PBEsol on HSE06 geometries predicts that the V_In-Ga_Zn complex in IGZO (InGaZnO₄) [P2/m] (Ga and Zn ordered in rows, charge -1, spin 1/2, on the In site with 6 O at a mean 2.19 Å, about Cs symmetry, nucleus: In with 6 O at 2.15 to 2.21 Å, 3.83 Å from the atom with the most spin) has a NQCC of ¹¹⁵In of 143 MHz and a spin density integrated over the atom's Voronoi cell of 0.000 electrons.

HSE06 gives the S_O defect in bixbyite indium(III) oxide [Ia3̄] (charge +1, spin 1/2, about C1 symmetry, nucleus: In with 6 O at 2.11 to 2.33 Å, 4.58 Å from the atom with the most spin) (remark: this charge is never the stable one) a NQCC of ¹¹⁵In of 129 MHz, a nuclear quadrupole coupling asymmetry η of 0.86, a spin density integrated over the atom's Voronoi cell of 0.003 electrons, a site-projected net spin of s character (PAW sphere) of -0.004 electrons and a d-projected spin magnetization within the atom's PAW sphere of 0.006 electrons.